DFT results

crystal	system	functional	shortest bond from adsorbate O to surface Ru [Å]	shortest bond from adsorbate C to surface Ru [Å]	longest O-C bond length within the adsorbate [Å]	C-H bond length within the adsorbate [Å]	O-H bond length within the adsorbate [Å]
HCOOH adsorbed on Ru(10-15) precovered with 1.8 (Cp) per nm²	1.69 nm² cell	rev-vdW-DF2	2.01	2.12	1.44	1.10	0.99